formula  symmetry  case  functional  remark  result
RuFeSi  Cmcm  (100) surface, 3.8 Å film  LDA  doubtful  density of states within about 0.2 eV of the Fermi level 1.366 states/eV per atom
SrMg2Pt  Cmcm, No. 63  -  HSE06  -  density of states within about 0.2 eV of the Fermi level 0.474 states/eV per atom
ZrIrCoZn  F-43m, No. 216  -  r2SCAN  -  density of states within about 0.2 eV of the Fermi level 0.233 states/eV per atom; mean Fermi velocity 3.319 10⁵ m/s
Pt4Cu3Al  C2/m, No. 12  -  HSE06  -  density of states within about 0.2 eV of the Fermi level 0.297 states/eV per atom
Hf2CuGa  Fm-3m  (110) surface, 4.6 Å film  r2SCAN  -  density of states within about 0.2 eV of the Fermi level 1.281 states/eV per atom
MnFe3Co3  R3m, No. 160  -  r2SCAN  -  density of states within about 0.2 eV of the Fermi level 0.785 states/eV per atom; spin polarisation near the Fermi level -60.14 %; largest spin moment on one atom 3.383 μB
Pd4Au2Cu5  C2/m, No. 12  (100) face, film thickness 12.8 Å  LDA  doubtful  density of states within about 0.2 eV of the Fermi level 0.381 states/eV per atom
Au6CuIn2  P4_2/mnm, No. 136  (001) face, film thickness 4.0 Å  HSE06  doubtful  density of states within about 0.2 eV of the Fermi level 0.393 states/eV per atom
BaAuAl2Ge  I4mm, No. 107  (100) face, film thickness 8.9 Å  r2SCAN  doubtful  density of states within about 0.2 eV of the Fermi level 0.488 states/eV per atom
La6In2N  -  (111)-cut slab, around 12 Å in thickness, indices relative to the ordered structure's axes  HSE06  -  density of states within about 0.2 eV of the Fermi level 0.817 states/eV per atom
V3W3N4  P4mm, No. 99  (110) face, film thickness 6.1 Å  HSE06  -  density of states within about 0.2 eV of the Fermi level 0.345 states/eV per atom
TiTaW2  F-43m  (110) surface, 9.0 Å film  HSE12s+SOC  -  density of states within about 0.2 eV of the Fermi level 1.020 states/eV per atom
Au6Cu5  Immm, No. 71  (001) face, film thickness 11.8 Å  HSE06  -  density of states within about 0.2 eV of the Fermi level 0.228 states/eV per atom
HfZrCS  R3m, No. 160  (11-20) face, film thickness 10.1 Å  mBEEF  -  density of states within about 0.2 eV of the Fermi level 0.385 states/eV per atom
NdPtIn  P-62m  -  v2-sregTM  -  density of states within about 0.2 eV of the Fermi level 0.915 states/eV per atom; spin polarisation near the Fermi level 22.47 %; largest spin moment on one atom 2.958 μB
OsOF3  Cmcm  sheet, 1 layer  optPBE-vdW  doubtful: the average over energy may be far from the value at the Fermi level itself, and can even change the other way  density of states within about 0.2 eV of the Fermi level 0.186 states/eV per atom